Computed values

Rh₃Te₈ (space group R3̄, No. 148) by r2SCAN+rVV10 => interband ε2 (0.5 eV) 5.2, interband ε2 (0.75 eV) 5.5, interband ε2 (1 eV) 14, interband ε2 (1.25 eV) 20, interband ε2 (1.5 eV) 22, interband ε2 (2 eV) 22